Simulation summary

We ran Stillinger-Weber (force field) on ZnHgSeTe [Pmn2<sub>1</sub>] (-1% uniaxial strain along [100]) and found that its volume per atom is 27.7 A^3/atom.

When C<sub>28</sub>F<sub>14</sub>O<sub>6</sub> [P2<sub>1</sub>/c] is calculated with PBEsol+D3, the computed energy band gap is 0.85 eV.

We ran r2SCAN meta-GGA on Zn<sub>3</sub>Mg<sub>2</sub>O<sub>5</sub> [Imm2] (-4.5% biaxial strain in the (001) plane) and found that its lattice parameter a is 3.091 angstrom, its unit-cell parameter b is 15.43 angstrom, its unit cell dimension c is 4.813 angstrom, its crystal density is 4.699 g/cm3, its nearest-neighbor distance averaged over all atoms is 1.949 angstrom and its shortest bond length from Mg to its first coordination sphere is 1.941 angstrom.

When Bi<sub>2</sub>TeI [R-3m] is calculated with HSE06 hybrid DFT (remark: doubtful), the computed min. direct gap is 0.292 eV.

When Pd<sub>5</sub>Pt [P-62m] (on the lattice of PtAg5) is calculated with DFT (PBEsol), the D(E) averaged from about 0.2 eV below to about 0.2 eV above E<sub>F</sub> is 2.663 states/eV per atom.

We ran MACE-MPA-0 (machine-learned potential) on Co<sub>3</sub>Fe<sub>3</sub>Mn [Fmm2] (remark: without LO-TO splitting) and found that its highest Γ-point phonon frequency is 263 cm-1.

We ran r2SCAN meta-GGA on Pd<sub>4</sub>Hf<sub>8</sub>As<sub>3</sub>P [Cm] and found that its D(E) averaged from about 0.4 eV below to about 0.4 eV above E<sub>F</sub> is 0.530 states/eV per atom.

When TaCsI<sub>3</sub> [P6<sub>3</sub>/mmc] is calculated with HSE06 hybrid DFT, the computed energy band gap is 0.00 eV.

When MoNi<sub>2</sub> [P6<sub>3</sub>/mmc] is calculated with EAM (force field), the G<sub>VRH</sub> is 59.86 GPa, the VRH Young's modulus is 159.3 GPa, the C11 is 251.5 GPa, the C12 is 113.8 GPa, the C13 is 106.6 GPa and the C33 is 252.2 GPa.

We ran PET-OMat-S (machine-learned potential) on LuCuCoP2 [I-4m2] and found that its G<sub>VRH</sub> is 62.62 GPa, its VRH Young's modulus is 163.9 GPa, its C11 is 237.1 GPa, its C12 is 70.55 GPa, its C13 is 114.9 GPa and its C33 is 214.0 GPa.

When Bi<sub>2</sub>Ba [Fd-3m] is calculated with r2SCAN meta-GGA (remark: doubtful), the relative energy E<sub>rel</sub> (reference: P21/m structure) is 152.4 meV/atom.

We ran r2SCAN meta-GGA on Ir3RuO8 [Immm] (+2% uniaxial strain along [100]) and found that its volume per atom is 10.6 A^3/atom.

When Sc6WO12 [R-3] (-1% uniaxial strain along [1-100]) is calculated with HSE06 hybrid DFT, the computed energy band gap is 4.73 eV.

When MoV<sub>11</sub> [Immm] is calculated with SevenNet-l3i5 (machine-learned potential), the lowest ω<sub>opt</sub>(Γ) (< 0 if imaginary) is 73.04 cm-1.

When AgMg<sub>2</sub>BaSi [I4mm] is calculated with SevenNet-0 (machine-learned potential), the volume per atom is 25.9 A^3/atom.

When B<sub>2</sub>Al<sub>3</sub>InN<sub>6</sub> [P1] is calculated with DFT (PBEsol), the E<sub>onset</sub> (α = 10 μm⁻¹) is 3.840 eV, the optical reflectance for 589 nm light is 18.02 %, the index of refraction n for 589 nm light is 2.475, the k (589 nm) is 0.000, the index of refraction n for 193 nm light is 2.729 and the k (193 nm) is 1.092.

When D022 Al<sub>3</sub>Ti is calculated with HSE06 hybrid DFT, the volume per atom is 15.6 A^3/atom.

We ran DFT (PBEsol) on BiAm [R-3m] and found that its G<sub>VRH</sub> is 19.70 GPa, its VRH Young's modulus is 51.76 GPa, its C11 is 73.80 GPa, its C12 is 22.87 GPa, its C13 is 42.17 GPa and its C33 is 55.17 GPa.

When Na<sub>4</sub>KCl<sub>5</sub> [Immm] is calculated with r2SCAN meta-GGA, the E<sub>form</sub> is -2.10 eV per atom.

We ran N12 on monoclinic CAsF5N2OTe2 [P2_1/c] and found that its CBM effective mass is 3.89 m_0.

We ran HSE06 hybrid DFT on InPt<sub>4</sub>Ce [F-43m] (-2% biaxial strain in the (001) plane) (remark: doubtful: the average over energy may be far from the value at the Fermi level itself, and can even change the other way) and found that its D(E) averaged from about 0.2 eV below to about 0.2 eV above E<sub>F</sub> is 0.539 states/eV per atom.

When GaIn<sub>4</sub>PSb<sub>4</sub> [R3m] is calculated with PET-OMat-S (machine-learned potential), the lowest ω<sub>opt</sub>(Γ) (< 0 if imaginary) is 23.88 cm-1.

We ran r2SCAN meta-GGA on Sb2S2Se [Immm] and found that its E<sub>form</sub> is -0.20 eV per atom.

When Zr<sub>4</sub>SeS<sub>5</sub>Te<sub>2</sub> [P1] is calculated with optB86b-vdW, the computed energy band gap is 0.00 eV.